| crystal | space group | case | theory | remark | result | experiment |
|---|---|---|---|---|---|---|
| alpha-ScHO2 (010) surface | Pnma, no. 62 | 4.9 Å film | DFT (PBE) | - | E_vac − E_CBM 2.0 eV | - |
| Ti | P6/mmm | (0001) surface, 10.4 Å film | DFT (PBE) | - | mean NN distance 2.706 Å; film thickness (nucleus to nucleus) 8.178 Å; shortest nearest-neighbor distance 2.640 Å | - |
| ilmenite-type LiNbO3 (10-11) surface | - | 17.3 Å film | DFT (PBE) | - | E_vac − E_CBM 3.7 eV | LiNbO3 (R3c): electron affinity = 1.5 eV |
| ZrTaC2 | P4/mmm, no. 123 | - | PET-OMat-S (machine-learned potential) | - | mean atomic volume 12 Å3/atom | - |
| Zn3SSeTe | P3m1, no. 156 | - | DFT (PBE) | - | mean atomic volume 24 Å3/atom | - |
| Si3C2Ge | C2 | (100) surface, 14.9 Å film | DFT (PBEsol) | - | E_surf 1.5 J m⁻² | - |
| In2GaP2Sb (11-20) surface | P3m1, no. 156 | 8.5 Å film | DFT (PBE) | - | E_surf 0.3 J m⁻² | - |
| RuCoAl2 (110) surface | P4/mmm, no. 123 | 4.1 Å film | DFT (PBEsol) | - | work function Φ 4.7 eV | - |
| In2Ga2P3As | Cmm2, no. 35 | neutral As_In, 32-atom cell | HSEsol | - | calculated largest energy gap near the Fermi level 0.650 eV; calculated energy gap between occupied and unoccupied states 0.650 eV | - |
| ScTaB4 | Pmmm | Zr substituting for Sc, 1 in 4 | DFT (PBE) | doubtful: it includes the strain energy of another functional's geometry | substitutional energy 0.1 eV | - |
| La2YScO6 (010) surface | Cm, no. 8 | 5.6 Å film | DFT-LDA | - | mean NN distance 2.128 Å; film thickness (nucleus to nucleus) 4.292 Å; shortest nearest-neighbor distance 1.917 Å | - |
| BiGaO3 | R3c | (11-20) surface, 11.0 Å film | DFT (PBEsol) | - | mean NN distance 1.954 Å; film thickness (nucleus to nucleus) 10.51 Å; shortest nearest-neighbor distance 1.806 Å | - |